Within r2SCAN, amorphous 85.7SnO2-14.3Ga2O3 (mol%) (remark: a learned potential made the glass) is found to have a static dielectric constant of 14.3.
amorphous 48.9HfO2-31.5ZrO2-8.7Al2O3-10.9SiO2 (mol%) was studied in r2SCAN (remark: a learned potential made the glass), where its static dielectric constant equals 17.4.